First-principles data

Task: estimate the r2SCAN+rVV10+SOC result for the (11-20) face of hexagonal tungsten disilicide (space group P6<sub>2</sub>22) (3.1 Å thick layer).
Answer: surface energy 2.39 J/m2

Task: estimate the DFT (PBE) result for the (110) face of tetragonal O<sub>4</sub>TaW (space group I4<sub>1</sub>md) (9.8 Å thick layer) (remark: doubtful: it includes the strain energy of another functional's geometry).
Answer: surface energy 1.21 J/m2

Task: estimate the PET-OMat-S (machine-learned potential) result for the (10-10) face of hexagonal AlNiZr (space group P-62m) (11.8 Å thick layer).
Answer: surface energy 1.96 J/m2

Q: What does DFT-LDA give for the (110) face of monoclinic AlGaO<sub>3</sub> (space group C2/m) (11.6 Å thick layer) (remark: doubtful: it includes the strain energy of another functional's geometry)?
A: The surface energy is 2.34 J/m2.

Q: What does rev-vdW-DF2 give for the (0001) face of C40 tantalum digermanide (11.2 Å thick layer) (remark: doubtful: it includes the strain energy of another functional's geometry)?
A: The surface energy is 1.97 J/m2.

Q: What does DFT-LDA give for the (010) surface of strontianite (SrCO3) (space group Pnma) (10.3 Å film) (remark: doubtful: it includes the strain energy of another functional's geometry)?
A: The surface energy is 0.89 J/m2.

Task: estimate the MACE-MPA-0 (machine-learned potential) result for the (100) face of tetragonal Li<sub>2</sub>MgO<sub>4</sub>Zr (space group I-4m2) (8.4 Å thick layer).
Answer: surface energy 0.73 J/m2

Task: estimate the DFT (PBEsol) result for the (010) face of monoclinic BaPbS<sub>4</sub>Sn<sub>2</sub> (space group C2/m) (10.5 Å thick layer).
Answer: surface energy 0.45 J/m2